Computed values

With HSE06+D3, we obtain for a nanosheet of ordered InSe<sub>0.75</sub>S<sub>0.25</sub> (P2/m) (1-layer-thick film) a calculated lowest direct bandgap of 2.489 eV.

With r²SCAN+rVV10, we obtain for intermetallic Mg<sub>2</sub>AuSn (P4/mmm) a density of states within about 0.4 eV of the Fermi energy of 0.304 states/eV per atom.

With SG4, we obtain for neutral Zr<sub>Hf</sub> in ordered ScHf<sub>0.75</sub>Zr<sub>0.25</sub>N<sub>2</sub> (R-3m) (calculated in a cell of 32 atoms) a density of states within about 0.4 eV of the Fermi energy of 0.229 states/eV per atom.

With DFT-PBEsol, we obtain for scandium aluminum indium nitride (ScAl<sub>2</sub>In<sub>3</sub>N<sub>6</sub>) (P31m) a polycrystalline P-wave velocity of 6.695 km s⁻¹, a polycrystalline transverse sound velocity of 3.451 km s⁻¹ and an elastic Debye temperature θ<sub>D</sub> of 483.4 K.

With DFT-PBEsol, we obtain for Na<sub>Nb</sub> in fergusonite yttrium orthoniobate (substitution level 1/4) a ΔE<sub>sub</sub> of 12.38 eV.

Calculations on Ga<sub>2</sub>AlN<sub>2</sub>P (Imm2) with HISS (remark: doubtful) yield a CBM effective mass of 0.35 mₑ.

Calculations on intermetallic Ta<sub>6</sub>W<sub>5</sub>Ru (Immm) with DFT-r2SCAN yield an a-axis length of 4.549 Å, a lattice constant b of 6.429 Å, a c lattice constant of 13.62 Å, a mass density of 17.55 g/cm^3, a mean nearest-neighbour distance of 2.777 Å and a separation of the closest pair of atoms of 2.773 Å.

With DFT-HSE06, we obtain for Cu<sub>Mo</sub> in intermetallic MoAl<sub>5</sub> (R-3c) (substitution level 1/8) a ΔE<sub>sub</sub> of 2.63 eV.

Calculations on a (100) slab of ordered CdS<sub>0.6</sub>Se<sub>0.2</sub>Te<sub>0.2</sub> (Imm2) (film 6.4 angstroms in thickness) with MACE-MPA-0+D3(BJ) (machine-learned potential) yield a surface energy σ of 0.49 J m-2.

With DFT-r2SCAN, we obtain for Co_Ir in Ti6IrBi (Pm-3) (1 in 4) a density of states within about 0.4 eV of the Fermi energy of 1.048 states/eV per atom.

With DFT-PBEsol, we obtain for the (110) surface of MgSc2Zn (P4/mmm) (4.7 Å film) a density of states within about 0.2 eV of the Fermi energy of 1.538 states/eV per atom.

Calculations on neutral As<sub>In</sub> in indium aluminum arsenide (InAl<sub>5</sub>As<sub>6</sub>) (C2) (48-atom simulation cell, with respect to the elemental phases) with DFT-PBEsol yield an E<sub>form</sub> of 1.62 eV.